Computed values

magnesium aluminium oxide spinel [Fd-3m], vanadium at the magnesium position by HSE (remark: this method missed its lab check on levels) → 300 K emission peak width (FWHM) for capture of a CBM electron by the +2 charge state 0.91 eV
free-standing (-111) slab of monoclinic (P21/c) ZrO2 with 6 cation layers, with 2 H2O taken up on each face, doped with 2 Gd for Zr and 1 O vacancy per 44 Å² cell, dopants in the outermost cation layer by one-shot HSE06 on r²SCAN+rVV10 orbitals and geometries (remark: not checked against measurements; sensitive to the arrangement of H; the k-mesh can miss a band edge; 4f levels left out) → ionisation energy at the face closer to the dopants 5.90 eV, VBM depth below the far-side vacuum level 7.36 eV, χ (dopant-side surface) 0.75 eV, electron affinity (EA) at the face farther from the dopants 2.22 eV, calculated band gap Eg (counting any surface states) 5.2 eV
the gas-phase reaction W(CO)5(CNMe) → W(CO)4(CNMe) + CO, CNMe: methyl isocyanide by a collision-limit estimate on r²SCAN-D4//PBE0-D3(BJ) (remark: not checked against measurements) → upper limit of log10 k∞ (k∞ in s⁻¹) at 200 °C -3.2, upper limit of log10 k∞ (k∞ in s⁻¹) at 300 °C 0.6, upper limit of log10 k∞ (k∞ in s⁻¹) at 400 °C 3.3
zinc-blende gallium monoarsenide, silicon-arsenic pair (Si(Ga)–As(Ga)), charge +1, Cs symmetry, local vibrational mode: the highest of 3, mainly a stretch of As-Si by RPBE at r²SCAN's lattice (remark: the cell may be too small) → harmonic mode frequency ω (64-site supercell, Brillouin zone sampled at one point) 394 cm-1